[DFT-r2SCAN] monoclinic Sc4InAlN6 (space group C2/m), uniaxial [001] strain of -2%: volume = 11 Å³/atom
[DFT-PBEsol] orthorhombic BaCaTi2O6 (space group Amm2), fixed BaSrTi2O6 cell: mean electron mass = 0.71 m_e
[MACE-MPA-0+D3(BJ) (machine-learned potential)] Mg2CdSn5O8 (space group Pm), at 4 GPa: volume = 16 Å³/atom
[DFT-PBEsol] 2H-SiC (space group P6_3mc): density = 3.219 g/cm³, mean distance to the nearest neighbour = 1.883 Å, lattice constant a = 3.076 Å, lattice constant c = 5.048 Å, mean distance from the C site to its 4 nearest neighbours = 1.887 Å; vs lab value: density = 3.2 g/cm³ (2H wurtzite, single crystal, X-ray density, X-ray diffraction), a = 3.081, c = 5.039 Å (α, wurtzite)
[DFT-PBE] TiSiO4 (space group C2), +1.5% biaxial strain in the (001) plane: volume = 21 Å³/atom
[PET-OMat-S (machine-learned potential)] trigonal LaYO3 (space group P-3m1), +3% (0001) biaxial strain, out-of-plane dimension fixed: energy relative to the unstrained cell = 26.27 meV/atom, mean in-plane stress, positive in tension = 8.586 GPa
[DFT (LDA)] orthorhombic AlVAs2I2 (space group Amm2): density of states within about 0.4 eV of the Fermi level = 0.606 states/eV per atom, largest spin moment on one atom = 2.118 μB
[MACE-MPA-0 (machine-learned potential)] Ca2RuTaO6 (space group P4/mmm) (remark: without LO-TO splitting): top optical phonon = 725 cm-1
[DFT-PBE] MnCoPtPd (space group Pmm2), -0.5% uniaxial strain along [100]: volume = 14 Å³/atom
[DFT (LDA)] trigonal HgZnS2 (space group P3m1), under biaxial strain of +1% in the (11-20) plane: energy relative to the unstrained cell = 1.382 meV/atom, mean in-plane stress, positive in tension = 1.112 GPa
[WC] rhombohedral Ta4WC5 (space group R-3m): density of states within about 0.2 eV of the Fermi level = 0.348 states/eV per atom
[AM05] NiAs-type MnSb (space group P6_3/mmc), nonmagnetic calculation: density of states within about 0.4 eV of the Fermi level = 1.143 states/eV per atom